Computed values

Mg2Cd2CaZnSe6 (Cm) / DFT-LDA / hole mass (harmonic mean over directions): 0.425 m_e
zinc-blende AlP (F-43m), +1.5% uniaxial strain along [001] / HSE06@PBE / theoretical band gap: 2.2 eV [expt.: unstrained AlP (F-43m): band gap 2.45 eV (300 K)]
CuGaSe2 (P4/mmm) / DFT-LDA / density: 6.973 g/cm³ / mean distance to the nearest neighbour: 2.567 Å / lattice constant a: 3.675 Å / lattice constant c: 5.135 Å / shortest distance from Cu to another atom: 2.567 Å [expt.: CuGaSe2 (chalcopyrite, I-42d): density 5.56 g/cm³]
FeNbO4 (Cmmm), no spin / WC / energy relative to the ferromagnetic start: 211.1 meV per Fe atom